SnNa2Cl5F (space group Cm) by r²SCAN (remark: doubtful: the cell and its end members may not have kept one structure) → excess enthalpy over a mechanical mixture of P-31m Na2SnF6 and P-31m Na2SnCl6 12.59 meV/atom